Q: What does rev-vdW-DF2 give for Pt5Al (space group P-62m) (remark: doubtful: it includes the strain energy of another functional's geometry)?
A: The ΔH$_{f}$ is -0.38 eV/atom.

Task: estimate the vdW-DF-C09 result for Au on the Cu site in tetragonal YCu$_{4}$Al$_{2}$ (space group I4/mmm) (on 1 of 16 sublattice sites) (remark: doubtful: it includes the strain energy of another functional's geometry).
Answer: substitution energy E$_{sub}$ -0.53 eV

Task: estimate the r²SCAN result for tetragonal MgY$_{2}$S$_{3}$ (space group I4/mmm).
Answer: lattice constant a 3.833 Å, unit cell dimension c 16.49 Å, D$_{calc}$ 4.089 g/cm3, avg. NN distance r$_{NN}$ 2.651 Å and minimum nearest-neighbour distance 2.582 Å

Task: estimate the GGA-PBEsol result for trigonal SnNi$_{2}$Se$_{3}$ (space group P$\bar{3}$m1).
Answer: lattice constant a 7.082 Å, unit cell dimension c 5.057 Å, D$_{calc}$ 7.151 g/cm3, avg. NN distance r$_{NN}$ 2.402 Å and mean Se–neighbor distance (3 nearest neighbors) 2.369 Å

Task: estimate the HISS result for a (110) slab of cubic TiCu$_{2}$Al (space group Fm$\bar{3}$m) (t$_{film}$ = 4.2 Å).
Answer: calculated energy gap 0.00 eV

Task: estimate the r²SCAN result for Br substituting for S in CuBS2 (space group I-42d) (1 in 16).
Answer: net spin magnetic moment per cell 1 μ_B and largest local spin magnetic moment μ$_{spin}$ 0.194 μ_B

Q: What does LDA give for tetragonal Zr$_{3}$RuLiZn (space group I4/mmm) (remark: doubtful: it includes the strain energy of another functional's geometry)?
A: The energy of mixing ΔE$_{mix}$ (reference states: Zr$_{3}$RuZn$_{2}$ and Zr$_{3}$RuLi$_{2}$, both in space group P4/mmm) is -40.99 meV per atom.

Q: What does TPSS give for Ba2As3P3 (space group Cm)?
A: The electron band mass is 0.36 m_e.